Calculated properties

InBNAs in P3m1 | DFT (LDA) (remark: doubtful: the cell's symmetry or starting geometry may have kept it from a lower structure) | near-Fermi-level density of states (DOS, window half-width ≈ 0.4 eV): 0.252 states/eV per atom
β-sodium hydrogen sulfate, +2.4% shear, axes [100] and [010] | HSE06@PBE | calculated E_g (direct): 7.794 eV
CoCu2LiF7 in No. 15 | PBE+U | max. atomic spin moment m_s: 2.850 Bohr magnetons
TaNbN2 in Pmm2 | DFT (r2SCAN) | near-Fermi-level density of states (DOS, window half-width ≈ 0.2 eV): 0.039 states/eV per atom
Li2Na2SSe in No. 160 | DFT (r2SCAN) | average electron effective mass: 0.32 m_e
titanium orthosilicate (TiSiO4) in No. 5 | MACE-MPA-0 (machine-learned potential) | K_0: 29 GPa
Bi4SeTe5, sheet, +3.6% uniaxial strain in its plane, at right angles to a shortest lattice vector | DFT-PBE | electron affinity χ: 4.72 eV
MgCaSrBaSi2O8 in No. 156, -3% uniaxial strain parallel to [0001] | DFT-PBE | elastic strain energy: 9.248 meV atom⁻¹ | uniaxial normal stress (compression negative): -7.594 GPa
WMo4As4P in Cm, +2.4% biaxial strain in the (001) plane, other dimensions held | PET-MAD-S 1.6 (machine-learned potential) | elastic strain energy: 24.97 meV atom⁻¹ | average in-plane normal stress (+ tensile, − compressive): 9.969 GPa
kalsilite (AlKSiO4) in No. 173 | optB88-vdW | calculated E_g (direct): 4.586 eV
Sc2GaN3 in No. 156 | DFT-PBEsol | heat of formation: -1.34 eV/atom
TiNi3PtSi in No. 156 | vdW-DF2 (remark: doubtful: it includes the strain energy of another functional's geometry) | heat of formation: -0.26 eV/atom
CrLiF3 in No. 198 | MACE-MPA-0 (machine-learned potential) | lowest optical phonon frequency at Γ (imaginary shown as negative): -231.1 cm⁻¹
hafnium monocarbide (HfC) in No. 186, under biaxial strain of -1.5% in the (0001) plane | DFT (r2SCAN) | lowest optical phonon frequency at Γ (imaginary shown as negative): 65.83 cm⁻¹
GeSi7 in No. 215, under biaxial strain of -2.4% in the (001) plane | DFT-PBE | elastic strain energy: 12.72 meV atom⁻¹ | average in-plane normal stress (+ tensile, − compressive): -4.174 GPa
trigonal Se in P3221 | PET-MAD-S 1.6+D3(BJ) (machine-learned potential) (remark: doubtful: it relaxed to a cell whose proportions differ from the given one's by over 8%) | lowest optical phonon frequency at Γ (imaginary shown as negative): 94.62 cm⁻¹
InI, sheet | HSE06@PBE | ionization potential: 5.02 eV
MoTi in No. 65 | optB88-vdW | K_0: 179 GPa
TiZrBa2O6 in No. 99, under biaxial strain of -3% in the (001) plane | PET-MAD-S 1.6 (machine-learned potential) | elastic strain energy: 26.20 meV atom⁻¹ | average in-plane normal stress (+ tensile, − compressive): -10.22 GPa
InLiO in P-42m | DFT (r2SCAN) | heat of formation: -1.03 eV/atom
La4B2N5 in C2/m, +1.6% uniaxial strain along [100], other dimensions held | CHGNet 0.3.0 (machine-learned potential) | elastic strain energy: 1.407 meV atom⁻¹ | uniaxial normal stress (compression negative): 1.844 GPa
MgGeZn2O4 in No. 156 | DFT-PBE | m_h* (harmonic average over directions): 2.667 m_e
NiMn3PrC in No. 191 | DFT-PBE | heat of formation: -0.01 eV/atom
InSc3O6 in Cm | SevenNet-0 (machine-learned potential) | Hill-averaged shear modulus G_H: 48.25 GPa | isotropic Young's modulus in the Voigt–Reuss–Hill (VRH) scheme: 129.6 GPa | Poisson's ratio (Voigt–Reuss–Hill average): 0.343 | polycrystalline longitudinal sound velocity: 6.680 km/s | transverse wave speed c_T in a polycrystalline solid: 3.264 km/s | elastic-constant Debye temperature T_D: 468.2 K